According to PBEsol, In at the (11-22)[1-100] symmetric tilt grain boundary in hcp Ru (one solute atom per 0.95 nm²) (remark: the same calculation in r2SCAN missed its lab check) has a segregation energy from a substitutional site in bulk Ru (negative if bound) (most stable site) of -0.62 eV.